Computed values

At the HSE03 level, a Pt dopant on a Ta site (Pt_Ta) in TaS2 (R-3m) (1 out of 8) shows a mean density of states in a window of roughly ±0.4 eV centred on EF of 0.412 states/eV per atom. At the rVV10 level, a nanosheet of CdI2-type SiS2 (P-3m1) (N = 3 layers) (remark: doubtful: two programs disagree under rVV10) shows a harmonic mean of the directional hole effective masses of 0.372 m_0. According to optB88-vdW, CaRhGa3(100) (I4mm) (thickness t = 8.4 Å) has a WF of 3.63 eV. At the optPBE-vdW level, HfV6Sn6(10-11) (P6/mmm) (thickness t = 12.4 Å) shows a mean density of states in a window of roughly ±0.2 eV centred on EF of 0.728 states/eV per atom. At the r²SCAN+rVV10 level, a neutral W vacancy (site 3 of 3) in NbW3Se6Te2 (Pm) (24-atom cell, from the pure elements) shows a formation energy E_f of 3.65 eV. At the HSE06 level, Cd5S2Se3(100) (I-4m2) (thickness t = 8.5 Å) shows an average nearest-neighbor distance of 2.548 Å, a z_max − z_min of the slab's atomic positions of 7.102 Å and a shortest interatomic contact of 2.479 Å. At the PBEsol level, ZrInSn(001) (Cmcm) (thickness t = 6.2 Å) shows a WF of 4.05 eV. According to r²SCAN, Pt5B2 (C2/c) has a calculated bandgap of 0.00 eV. At the r²SCAN level, Y6GaTe5(010) (C2/m) (thickness t = 6.4 Å) shows a mean density of states in a window of roughly ±0.2 eV centred on EF of 0.526 states/eV per atom. At the r²SCAN level, a Si dopant on a Co site (Si_Co) in L10 CoPt (1 out of 16) shows a mean density of states in a window of roughly ±0.4 eV centred on EF of 0.752 states/eV per atom, a near-EF spin polarization of -62.34 % and a largest local magnetic moment (spin contribution) of 2.232 μ_B. According to rev-vdW-DF2, B2 IrAl (Pm-3m) has a mean density of states in a window of roughly ±0.4 eV centred on EF of 0.377 states/eV per atom. At the SOGGA11 level, Na substituting for W in W (Im-3m) (1 in 32) shows a mean density of states in a window of roughly ±0.4 eV centred on EF of 0.449 states/eV per atom. According to LDA, a Bi dopant on a Sn site (Bi_Sn) (site 4 of 5) in Sn7Ge2Si7 (P2) (1 out of 14) (remark: doubtful: it includes the strain energy of another functional's geometry) has a ΔE_sub of 1.08 eV. According to WC, Fe substituting for Pd in BaPdAg2In4 (R-3m) (1 in 4) has a mean density of states in a window of roughly ±0.4 eV centred on EF of 0.438 states/eV per atom, a near-EF spin polarization of -3.62 % and a largest local magnetic moment (spin contribution) of 2.318 μ_B. At the PBEsol level, a Sr dopant on a Ca site (Sr_Ca) in CaAl3Ge (P1) (1 out of 5) shows a ΔE_sub of -0.17 eV. At the optPBE-vdW level, the (010) surface of Au2Cu (Pnma) (8.0 Å film) shows a mean density of states in a window of roughly ±0.2 eV centred on EF of 0.352 states/eV per atom. At the vdW-DF3-opt1 level, neutral interstitial B (B_i) in Sc2Rh5P2 (P4/mmm) (36 atoms per supercell, pure elements as reference) (remark: doubtful: it includes the strain energy of another functional's geometry) shows a formation energy E_f of 0.74 eV. At the r²SCAN level, a neutral S vacancy defect (Vac_S) (site 3 of 3) in Ba6PtS5 (C2/m) (36-atom supercell) shows a mean radial shift ⟨Δr⟩ of the defect's first neighbours (negative if inward) of 0.049 Å and a max. displacement of host atoms of 0.059 Å. According to r²SCAN, a slab model of the (10-10) surface of MgNi2In (ca. 11 Å thick, in the ordered crystal's own setting) has a calculated bandgap of 0.00 eV. At the PET-OMat-S (machine-learned potential) level, CsHg2GaTe4(001) (I222) (thickness t = 14.1 Å) shows a surface formation energy of 0.06 J/m2. According to PBEsol, a slab model of the (010) surface of GaAl2N3 (roughly 14 Å in thickness, corresponding to a {110} face of the cubic parent) has a lattice parameter a of 5.410 Å, a lattice parameter b of 6.245 Å, an average nearest-neighbor distance of 1.873 Å and a height difference Δz between the highest and lowest atoms of 12.47 Å. At the PBEsol level, a Cd dopant on a Mg site (Cd_Mg) (14-fold site) in Mg4Sc5Al (P4/mmm) (1 out of 16) shows a mean density of states in a window of roughly ±0.4 eV centred on EF of 0.957 states/eV per atom. At the PBEsol level, a neutral Tl-on-Tc antisite in Tl2TcCl6 (Fm-3m) (36-atom cell, from the pure elements) shows a formation energy E_f of 0.54 eV. At the rMS-RPBEl level, a Bi dopant on a S site (Bi_S) (site 2 of 2) in TaW3S2Se6 (P3m1) (1 out of 6) (remark: doubtful: it includes the strain energy of another functional's geometry) shows a ΔE_sub of 2.45 eV. At the PBEsol level, Pd4CuAl3(110) (P4/mmm) (thickness t = 4.3 Å) shows a surface formation energy of 1.52 J/m2. According to AM05+U, Mg2ZnNiO4 (Pm) has a net magnetic moment μ of 0.25 Bohr magnetons per atom. According to mTASK, a sheet of Ca2In2S5 (P-3m1) (2 layers) has an average electron effective mass of 0.26 m_0. At the PBEsol level, perovskite InCrO3 (remark: not the ground state) shows a cell volume per atom of 10.4 Å³ per atom. According to r²SCAN, a P dopant on an O site (P_O) in K2H2MnOF5 (P21/m) (1 out of 4) (remark: not the ground state) has a ΔE_sub of 4.94 eV. According to HISS, a neutral Ga vacancy (6-fold site) in Mg2Ga3AlO8 (C2/m) (28-atom cell) has a calculated widest band gap in the vicinity of the Fermi level of 2.756 eV, a calculated occupied-unoccupied gap of 0.000 eV, a M_tot per cell of 3 μ_B and a largest local magnetic moment (spin contribution) of 0.717 μ_B. At the HSE06 level, Y5Ga2Sn (Fmmm) shows a mean density of states in a window of roughly ±0.4 eV centred on EF of 0.710 states/eV per atom. At the r²SCAN level, Co3B(100) (Pnma) (thickness t = 7.6 Å) shows a net magnetic moment μ of 1.14 Bohr magnetons per atom.